First-principles data

Task: estimate the r²SCAN+SOC result for tetragonal Hf2Ge (I4/mcm, No. 140) (under uniaxial strain of +0.5% in the [001] direction) (remark: doubtful).
Answer: density of states within about 0.2 eV of the Fermi level 0.365 states/eV per atom